Ba3Cr2O8 (space group R-3m), La substituting for Ba (6-fold site), 1 in 6; PBEsol; spin polarization around the Fermi energy: 99.20 %; net spin magnetisation per cell: 5 μB; largest atomic spin magnetic moment: 1.127 μB
Gd$_{4}$PdGa$_{12}$ (space group Im$\bar{3}$m), tin-on-gallium substitution (9-fold site), substituted fraction x = 1/24; BEEF-vdW (remark: doubtful); spin polarization around the Fermi energy: -43.99 %; net spin magnetisation per cell: 55.15 μB
Heusler MnCo$_{2}$Ge, iron-on-manganese substitution, substituted fraction x = 1/8; PBEsol (remark: doubtful: the average over energy may be far from the value at the Fermi level itself, and can even change the other way); spin polarization around the Fermi energy: 41.22 %
YZrAs, slab model of the (100) surface, around 8 Å in thickness, indices relative to the ordered structure's axes, outermost Y exchanged for Dy; PBEsol; spin polarization around the Fermi energy: -45.11 %; largest atomic spin magnetic moment: 4.636 μB
GdTe$_{3}$ (gadolinium tritelluride), bromine-on-tellurium substitution (6-fold site) in a sheet, substituted fraction x = 1/24; HSE06 (remark: doubtful); spin polarization around the Fermi energy: 3.77 %
Ta2WVS8 (space group P-6m2), P substituting for S (site 4 of 4), 1 in 24; rVV10 (remark: doubtful); spin polarization around the Fermi energy: -10.05 %; net spin magnetisation per cell: 4.802 μB
Ni4ZnO5 (space group C2/m), (100) surface, 12.8 Å film; PBEsol (remark: not the ground state; doubtful); spin polarization around the Fermi energy: -37.79 %; largest atomic spin magnetic moment: 1.373 μB
cubic FeZrF$_{6}$; r2SCAN; spin polarization around the Fermi energy: -100 %; largest atomic spin magnetic moment: 3.656 μB
Fe4Co2SnSi (space group P-4m2); PBEsol (remark: doubtful: the average over energy may be far from the value at the Fermi level itself, and can even change the other way); spin polarization around the Fermi energy: -14.97 %
Ni$_{3}$Cu (100) surface (space group Imm2), 3.7 Å slab; PBEsol (remark: doubtful); spin polarization around the Fermi energy: -67.40 %
ScIrCoSn (110) surface (space group F$\bar{4}$3m), 4.4 Å slab; HSE06; spin polarization around the Fermi energy: 47.89 %; largest atomic spin magnetic moment: 1.718 μB
Mo$_{4}$Ni$_{3}$ (space group Cmmm), iron-on-molybdenum substitution (15-fold site), substituted fraction x = 1/16; r²SCAN+rVV10; spin polarization around the Fermi energy: -4.57 %; net spin magnetisation per cell: 8.376 μB; largest atomic spin magnetic moment: 3.058 μB
ScCoCuSn (space group F$\bar{4}$3m), neutral cobalt-on-copper antisite defect, simulation box of 32 atoms; r²SCAN+rVV10; spin polarization around the Fermi energy: -47.50 %; net spin magnetisation per cell: 12.12 μB; largest atomic spin magnetic moment: 1.570 μB
SrMoF$_{6}$ (space group R$\bar{3}$), oxygen-on-fluorine substitution, x_O = 4.17%; PBEsol; spin polarization around the Fermi energy: 99.95 %; net spin magnetisation per cell: 7 μB; largest atomic spin magnetic moment: 1.234 μB
NbMoSeTe$_{3}$ (space group P3m1); BEEF-vdW (remark: doubtful: a missing or small moment may come from starting with too little spin, or none); spin polarization around the Fermi energy: -0.39 %; largest atomic spin magnetic moment: 0.045 μB
MgSc$_{3}$S (space group Pm$\bar{3}$m), iron-on-magnesium substitution, substituted fraction x = 1/8; HISS; spin polarization around the Fermi energy: 3.88 %; net spin magnetisation per cell: 0.862 μB; largest atomic spin magnetic moment: 3.915 μB